Simulation summary

compound; space group; system; functional; result
ordered Ta2Si0.75Ge0.25; P422, tetragonal; -; HSE06 hybrid DFT; computed band gap 0.00 eV
Co2MnPt; P4/mmm, tetragonal; -; mBEEF; computed band gap 0.00 eV
ordered In0.5Ga0.5As0.25Sb0.75; Pmm2, orthorhombic; ε_biax = -2% in the (100) plane; r2SCANh; computed band gap 0.33 eV
ordered Cs0.5Rb0.5CdP; P-3m1, trigonal; -; PET-OMat-S (machine-learned potential); lowest optical phonon at the zone centre (negative if imaginary) 40.41 cm⁻¹
Ti2InB6; R-3m; -; HSE06 hybrid DFT; "density of states within about 0.2 eV of the Fermi level 0.154 states/eV per atom; shear modulus (Hill average) 180.0 GPa; Young's modulus (Hill average) 427.6 GPa; elastic constant C11 550.7 GPa; elastic constant C12 116.8 GPa; elastic constant C13 88.18 GPa"
alpha-quartz silica; -; -; r2SCAN meta-GGA; energy relative to the C2221 structure -8.61 meV/atom
ZrS3; P21/m; -1% uniaxial strain along [100]; PET-OMat-S+D3(BJ) (machine-learned potential); "energy relative to the unstrained cell 0.719 meV/atom; uniaxial stress, positive in tension -1.165 GPa"
Hf3CN2; Immm; on the lattice of Hf3BN2; r2SCAN+SOC; density of states within about 0.2 eV of the Fermi level 0.256 states/eV per atom